Simulation summary

1. H-passivated Ge(111) surface with one H bonded to each top-layer Ge, band of the umbrella of CH3 bonded to Si (3 modes per cell) at the reacting site after the step Ge-H* + SiMe3(NMe2) → Ge-SiMe3* + HNMe2, 1.2 nm² cell: rev-vdW-DF2 (remark: the product may have lower forms) intensity-weighted ⟨ν̃_harm⟩ 1238 cm⁻¹
2. transition state for the protolysis reaction Co(CH2CHCH2)(CO)3 + CH3CH(CH3)OH → Co(CH3CH(CH3)O)(CO)3 + CH3CHCH2 in the gas phase, singlet path: ωB97X-D3(BJ) breaking Co–C bond length 2.20 Å, Co-C Mayer bond order (breaking bond) 0.78, breaking H–O bond length 1.21 Å, H-O Mayer bond order (breaking bond) 0.41, forming Co–O bond length 1.94 Å, forming-bond Co-O Mayer BO 0.53
3. GaN(10-10) with OH singly capping each uppermost Ga and H singly capping each uppermost N, at an adsorbed HF loading of 6.1 per nm², reaction HF(g) → HF(surface, split or whole), 0.99 nm² cell: HSE06//r²SCAN+rVV10 (remark: not checked against measurements; a rebuilt layer, which a real surface needn't reach) avg. reaction energy, zero to current coverage -0.93 eV, mean reaction energy between 4.1 nm⁻² and this coverage -0.78 eV
4. zincblende boron arsenide, Mn_i, in the growth that favours it most, with chemical potentials relative to the elements of -1.03 eV for Mn: r²SCAN with HSE06 band edges (remark: a lower state may be missing; not checked against measurements) ΔEf(q = +2) with the Fermi energy at the VBM 3.58 eV, ΔEf(q = +1) with the Fermi energy at the VBM 3.77 eV, ΔEf(q = 0) with the Fermi energy at the VBM 4.60 eV, ΔEf(q = -1) with the Fermi energy at the VBM 6.11 eV, defect formation enthalpy with the Fermi energy at midgap 4.60 eV
5. capacitor at V = 0 (film: wurtzite Al0.86B0.14N (0001), both electrodes: TaN (111) with Ta termination), 8 cation planes thick, ordered alloy with zigzag chains of the rarer cation, rock-salt TaN strained to fit the film, single domain: PBEsol with a finer k-mesh on r²SCAN+rVV10 geometries (remark: the same calculation in HSE06 missed its lab check; an interface reacted) electron Schottky barrier height with polarization pointing away from the interface 1.82 eV, electron SBH at the interface on the head side of the polarization vector 1.91 eV, hole barrier Φh at the interface with negative bound polarization charge 2.60 eV, Schottky barrier for holes ΦBp (P toward the contact) 2.52 eV
6. bixbyite indium(III) oxide in Ia-3, No. 206, nearest-neighbor Hf_In–Al_In pair, charge +1, on the In site with 6 O at 2.18 Å and the In site with 6 O at 2.13 to 2.23 Å, atom: Hf with 6 O at 2.05 to 2.18 Å, part of the defect: PBEsol ΔSCF on r²SCAN geometries (remark: such values missed their lab check, which had only other elements; the frozen core may make Hf's shifts 10 to 20% too large) Hf 4f core-level binding energy shift relative to substitutional Hf on the In site in charge state +1 -0.01 eV
7. SiH2I adsorbed on Co/Si-terminated CoSi(100) precovered with 1.3 iPr-amd per nm², 1.56 nm² cell, iPr-amd: N,N'-diisopropylacetamidinate: rev-vdW-DF2 (remark: this method missed its lab check on clean surfaces; the clean surface's cell may differ in width) weakening of adsorption relative to the clean surface (positive if weaker) -0.10 eV
8. a single Cr adatom on Al(110): transition-state theory on r²SCAN+rVV10 (remark: this method missed its lab check on barriers; the adatom is metastable, as it's lower once it enters or rearranges the surface) hopping rate per path in the second easiest direction at 25 °C 1.1e-08 s⁻¹, hopping rate per path in the second easiest direction at 100 °C 0.00015 s⁻¹, hopping rate per path in the second easiest direction at 250 °C 8.4 s⁻¹, hopping rate per path in the second easiest direction at 400 °C 3600 s⁻¹